r2SCAN with HSE06's shift run on amorphous Si-H-N (35 at.% H and 29 at.% N, balance Si, 2.274 g/cc) (remark: a learned potential made the glass; this method failed a lab check: refractive index) finished: refractive index at 633 nm = 2.171
r2SCAN with HSE06's shift run on amorphous Zr0.53La0.26Ta0.11Hf0.1O1.925 (remark: a learned potential made the glass) finished: computed band gap energy by the Tauc method = 5.12 eV, refractive index at 633 nm = 2.125
r2SCAN with HSE06's shift run on amorphous Al48Hf34Zr18 oxide (remark: a learned potential made the glass) finished: computed band gap energy by the Tauc method = 5.61 eV, refractive index at 633 nm = 1.935
r2SCAN run on amorphous Ta0.49Ti0.31Hf0.2O2.245 (remark: a learned potential made the glass) finished: DC dielectric constant = 21.6